First-principles data

formula & case & functional & ⁶⁹Ga quadrupole coupling constant [MHz] & atomic spin population (Voronoi partitioning) [electrons] \\
\hline
hexagonal gallium nitride & Ge replacing N, charge +1, spin 1, about C3v symmetry, nucleus: Ga with 4 N at 1.94 to 1.97 Å, 3.69 Å from the atom with the most spin, mean of 6 alike & PBEsol on HSE06 geometries & 7.73 & 0.000 \\